Calculations on a Zn atom (bonded to 4 O; 3.79 Å from the defect) at interstitial H (charge +1; as a hydroxyl; nearest metals Zn at 2.4 Å, Zn at 2.5 Å, Zn at 2.5 Å, In at 2.7 Å and Ga at 2.9 Å) in InGaZnO4 (amorphous) with LAK on r2SCAN geometries (remark: such values missed their lab check; a learned potential made the glass; the sign means little, as η is near 1) yield a ⁶⁷Zn NQCC (C_Q) of 24.4 MHz.